Task: estimate the transition-state theory on r2SCAN+rVV10 result for the reaction O-H* + MoF6 → O-MoF5* + HF at a full inhibitor layer of bis(dimethylamino)dimethylsilane (bound by SiMe2(NMe2)2 + H* → SiC4H12N* + C2H7N; 2.1 per nm²) on a-SiO2 with an OH site density of 4.1 sites/nm² (lateral cell area 1.45 nm², under 10 Pa of gas) (remark: not checked against measurements; one patch of a glass that a learned potential made; the slab has a lower form; with estimated vibrations).
Answer: Arrhenius E_a of the reaction from the adsorbed state at 400 °C 1.10 eV, log10 of the prefactor of the reaction from the adsorbed state in s⁻¹ at 400 °C 10.9, log10 of the rate constant from the adsorbed state in s⁻¹ at 400 °C 2.7, log10(k_rev/s⁻¹) at 400 °C 11.3 and base-10 logarithm of the reactive sticking coefficient, 400 °C -9.0

Task: estimate the transition-state theory on optB88-vdW//r2SCAN+rVV10 result for the reaction MoO2Cl2 → MoO2Cl* + Cl* at a full inhibitor layer of benzotriazole (bound by benzotriazole → C6H4N3* + ½ H2; 5.0 per nm²) on bare TiN(100) (1.78 nm² cell, gas at 10 Pa) (remark: not checked against measurements; its electronic state is in doubt; with estimated vibrations).
Answer: Arrhenius E_a of the reaction from the adsorbed state at 400 °C 2.93 eV, log10 of the rate constant from the adsorbed state in s⁻¹ at 400 °C -11.4, log10(k_rev/s⁻¹) at 400 °C -0.4 and log10 of the forward rate per site in s⁻¹ at 400 °C, ignoring the reverse reaction -20.6

Task: estimate the transition-state theory on ωB97M-V//r2SCAN+rVV10 result for the reaction N-H* + HfCp(NMe2)3 → N-Hf(C5H5)(NMe2)2* + HNMe2 (HfCp(NMe2)3 = (cyclopentadienyl)tris(dimethylamido)hafnium) at a full inhibitor layer of 2,2,6,6-tetramethyl-3,5-heptanedione (enol) (bound by Hthd + NH2* → C11H19O2* + NH3; 1.7 per nm²), less one molecule per cell, on amorphous Si3N4 with surface densities of 4.3 NH2 and 4.3 NH per nm² (lateral cell area 1.16 nm², under 10 Pa of gas) (remark: not checked against measurements; its edge-sharing tetrahedra may be unusually reactive; one patch of a glass that a learned potential made; the reference layer relaxed to a lower form; the slab has a lower form; with estimated vibrations).
Answer: Arrhenius E_a of the reaction from the adsorbed state at 250 °C 0.91 eV, log10 of the rate constant from the adsorbed state in s⁻¹ at 250 °C 1.7, log10(k_rev/s⁻¹) at 250 °C 8.3 and base-10 logarithm of the reactive sticking coefficient, 250 °C -8.2

Task: estimate the transition-state theory on optB88-vdW//r2SCAN+rVV10 result for the reaction SiMe2Cl2 → SiC2H6* + Cl* + Cl* (in which further bonds part too; SiMe2Cl2 = dichlorodimethylsilane) on clean (110) surface of tungsten (lateral cell area 1.13 nm², under 10 Pa of gas) (remark: r2SCAN+rVV10 missed its lab check on sticking probabilities).
Answer: Arrhenius E_a of the reaction from the adsorbed state at 250 °C 0.42 eV, log10 of the rate constant from the adsorbed state in s⁻¹ at 250 °C 8.1 and base-10 logarithm of the reactive sticking coefficient, 250 °C -2.2

Q: What does transition-state theory on optB88-vdW//r2SCAN+rVV10 give for the reaction butanal → C4H7O* + H* (by C-H scission) on bare Mo(110) (1.12 nm² cell, gas at 10 Pa) (remark: r2SCAN+rVV10 missed its lab check on sticking probabilities)?
A: The Arrhenius E_a of the reaction from the adsorbed state at 250 °C is 0.20 eV, the log10 of the rate constant from the adsorbed state in s⁻¹ at 250 °C is 11.2, the log10(k_rev/s⁻¹) at 250 °C is 8.0 and the base-10 logarithm of the reactive sticking coefficient, 250 °C is 0.0.

Q: What does transition-state theory on r2SCAN+rVV10 give for the reaction MoCl5 → MoCl4* + Cl* on bare Ru(0001) (1.01 nm² cell, gas at 10 Pa) (remark: this method missed its lab check on sticking probabilities)?
A: The Arrhenius E_a of the reaction from the adsorbed state at 250 °C is 0.14 eV, the log10 of the prefactor of the reaction from the adsorbed state in s⁻¹ at 250 °C is 12.7, the log10 of the rate constant from the adsorbed state in s⁻¹ at 250 °C is 11.4, the log10(k_rev/s⁻¹) at 250 °C is 3.4 and the base-10 logarithm of the reactive sticking coefficient, 250 °C is 0.0.

Task: estimate the transition-state theory on rev-vdW-DF2//r2SCAN+rVV10 result for the reaction HfCp(NMe2)3 → C11H22HfN3* + H* (by C-H scission; HfCp(NMe2)3 = (cyclopentadienyl)tris(dimethylamido)hafnium) at a full inhibitor layer of diethyl sulfide (bound by Et2S → C4H9S* + ½ H2; 2.7 per nm²) on clean (111) surface of copper (lateral cell area 1.48 nm², under 10 Pa of gas) (remark: not checked against measurements; an unconfirmed saddle; with estimated vibrations).
Answer: Arrhenius E_a of the reaction from the adsorbed state at 250 °C 1.28 eV, log10 of the rate constant from the adsorbed state in s⁻¹ at 250 °C 0.4 and base-10 logarithm of the reactive sticking coefficient, 250 °C -13.6

Task: estimate the transition-state theory on HSE06-D3(BJ)//r2SCAN+rVV10 result for the reaction O-H* + Mo(PhEt)2 → O-Mo(PhEt)(PhEt·H)* (Mo(PhEt)2 = bis(ethylbenzene)molybdenum) at a full inhibitor layer of bis(dimethylamino)dimethylsilane (bound by SiMe2(NMe2)2 + H* → SiC4H12N* + C2H7N; 1.8 per nm²), less one molecule per cell, on a-Al2O3 with an OH site density of 7.2 sites/nm² (lateral cell area 1.11 nm², under 10 Pa of gas) (remark: not checked against measurements; an unconfirmed saddle; crowded by its periodic images; one patch of a glass that a learned potential made; the slab has a lower form; with estimated vibrations).
Answer: Arrhenius E_a of the reaction from the adsorbed state at 250 °C 1.82 eV, log10 of the rate constant from the adsorbed state in s⁻¹ at 250 °C -5.3 and log10 of the forward rate per site in s⁻¹ at 250 °C, ignoring the reverse reaction -7.0

Task: estimate the transition-state theory on optB88-vdW//r2SCAN+rVV10 result for the reaction Hf(NEtMe)4 → HfC12H32N4(H)* (in which the surface's O-H bond parts, with what it took from the surface in brackets; Hf(NEtMe)4 = tetrakis(ethylmethylamido)hafnium) at a full inhibitor layer of aniline (bound by aniline + OH* → C6H6N* + H2O; 4.2 per nm²), less one molecule per cell, on a-HfO2 with an OH site density of 6.7 sites/nm² (lateral cell area 1.19 nm², under 10 Pa of gas) (remark: not checked against measurements; crowded by its periodic images; one patch of a glass that a learned potential made; with estimated vibrations).
Answer: Arrhenius E_a of the reaction from the adsorbed state at 250 °C 0.17 eV, log10 of the rate constant from the adsorbed state in s⁻¹ at 250 °C 9.4 and log10 of the forward rate per site in s⁻¹ at 250 °C, ignoring the reverse reaction 3.9